DFT results

| Compound | System | Functional | d(Zn–O) for the bond to the leaving group [angstrom] | Magnitude of the imaginary frequency ν‡ [cm-1] |
|---|---|---|---|---|
| the third transition state in the aqueous cleavage of the Zn-O bond of Zn(OH)(H2O)2-OGa(OH)2(H2O) (a cluster model of an oxide of In, Ga, Zn or Sn, such as IGZO or ITO) by HF2⁻ | 3 further explicit waters, etchant at 1 mol/L, a path on which the metal first binds the new group; at this point: Zn-O breaks | B3LYP-D4/C-PCM | 2.640 | 96 |